Computed values

Q: What does PET-OMat-S (machine-learned potential) give for TaTiSn2Se8 (C2/m)?
A: The VRH shear modulus G is 17.99 GPa, the Young's modulus (Voigt–Reuss–Hill average) is 44.95 GPa, the Poisson's ratio (Voigt–Reuss–Hill average) is 0.249, the polycrystalline P-wave velocity is 3.065 km s⁻¹, the transverse elastic wave velocity in the polycrystal is 1.771 km s⁻¹ and the elastic Debye temperature θD is 196.4 K.

Task: estimate the GGA-PBEsol result for SrCu₂GeTe₄ (I4̄2m).
Answer: VRH shear modulus G 7.11 GPa, Young's modulus (Voigt–Reuss–Hill average) 20.14 GPa, elastic stiffness coefficient c11 84.24 GPa, elastic stiffness coefficient c12 59.69 GPa, elastic stiffness coefficient c13 33.50 GPa and elastic stiffness coefficient c33 31.24 GPa

Task: estimate the r²SCAN result for CdFe₂O₄ (Imma) (on the lattice of MgFe2O4).
Answer: VRH shear modulus G 54.28 GPa, Young's modulus (Voigt–Reuss–Hill average) 152.6 GPa, maximum local spin moment 3.832 Bohr magnetons, Poisson's ratio (Voigt–Reuss–Hill average) 0.405 and polycrystalline P-wave velocity 7.199 km s⁻¹

Task: estimate the PET-OMat-S (machine-learned potential) result for Ta₁₂CoRh₃ (Fm3̄).
Answer: VRH shear modulus G 82.74 GPa, Young's modulus (Voigt–Reuss–Hill average) 218.8 GPa, elastic stiffness coefficient c11 390.4 GPa, elastic stiffness coefficient c12 112.9 GPa, elastic stiffness coefficient c44 57.74 GPa and Poisson's ratio (Voigt–Reuss–Hill average) 0.322